With EAM (force field), we obtain for AgCo₂Ni (P4mm, #99) an elastic stiffness c44 of 71.42 GPa, a Poisson's ratio (Voigt–Reuss–Hill average) of 0.349, a polycrystalline longitudinal elastic wave velocity vl of 4.659 km/s, a transverse elastic wave velocity in the polycrystal of 2.245 km/s and a Debye temperature from elastic constants of 320.8 K.

Calculations on Hg₂Cd₄Se₃Te₃ (P3m1, #156) with PET-MAD-S 1.6 (machine-learned potential) yield an elastic stiffness c44 of 10.21 GPa, a Poisson's ratio (Voigt–Reuss–Hill average) of 0.364, a polycrystalline longitudinal elastic wave velocity vl of 3.041 km/s, a transverse elastic wave velocity in the polycrystal of 1.406 km/s and a Debye temperature from elastic constants of 148.2 K.

Calculations on B2 AgMg with DFT-PBEsol yield an elastic stiffness c44 of 63.20 GPa, a Poisson's ratio (Voigt–Reuss–Hill average) of 0.292, a polycrystalline longitudinal elastic wave velocity vl of 4.482 km/s, a transverse elastic wave velocity in the polycrystal of 2.431 km/s and a Debye temperature from elastic constants of 309.5 K. In experiments on it, the C44 is 49.4 GPa (beta', single crystal, 200 K).

With PET-MAD-S 1.6 (machine-learned potential), we obtain for Cu₂CdSiSe₄ (I4̄, #82) an elastic stiffness c44 of 32.13 GPa.

With PET-OMat-S (machine-learned potential), we obtain for Hf₃Si₃N₈ (R3, #146) an elastic stiffness c44 of 85.40 GPa, a Poisson's ratio (Voigt–Reuss–Hill average) of 0.292, a polycrystalline longitudinal elastic wave velocity vl of 6.029 km/s, a transverse elastic wave velocity in the polycrystal of 3.265 km/s and a Debye temperature from elastic constants of 475.8 K.

Calculations on TaMoCSi (R3m, #160) with PET-MAD-S 1.6 (machine-learned potential) yield an elastic stiffness c44 of 107.1 GPa, a Poisson's ratio (Voigt–Reuss–Hill average) of 0.312, a polycrystalline longitudinal elastic wave velocity vl of 5.783 km/s, a transverse elastic wave velocity in the polycrystal of 3.023 km/s and a Debye temperature from elastic constants of 424.6 K.

With PET-OMat-S (machine-learned potential), we obtain for CoCuSnBi (P3m1, #156) an elastic stiffness c44 of 45.45 GPa, a Poisson's ratio (Voigt–Reuss–Hill average) of 0.312, a polycrystalline longitudinal elastic wave velocity vl of 3.622 km/s, a transverse elastic wave velocity in the polycrystal of 1.894 km/s and a Debye temperature from elastic constants of 235.6 K.

Calculations on Li6SnWS8 (P-42m) (on the lattice of Li6GeWS8) with PET-MAD-S 1.6 (machine-learned potential) yield an elastic stiffness c44 of 0.69 GPa.

Calculations on LiAlPtSn (F4̄3m, #216) with DFT-PBEsol yield an elastic stiffness c44 of 32.93 GPa, a Poisson's ratio (Voigt–Reuss–Hill average) of 0.406, a polycrystalline longitudinal elastic wave velocity vl of 3.904 km/s, a transverse elastic wave velocity in the polycrystal of 1.556 km/s and a Debye temperature from elastic constants of 208.2 K.

Calculations on Cd2SSe (P4/mmm) with PW91 yield an elastic stiffness c44 of 29.50 GPa.

With SevenNet-0+D3(BJ) (machine-learned potential), we obtain for Bi₂InGaO₆ (P6̄m2, #187) an elastic stiffness c44 of 60.79 GPa.

Calculations on Ba₂SrTi₃O₉ (P3̄m1, #164) with MACE-MPA-0+D3(BJ) (machine-learned potential) yield an elastic stiffness c44 of 105.2 GPa, a Poisson's ratio (Voigt–Reuss–Hill average) of 0.243, a polycrystalline longitudinal elastic wave velocity vl of 7.594 km/s, a transverse elastic wave velocity in the polycrystal of 4.423 km/s and a Debye temperature from elastic constants of 627.9 K.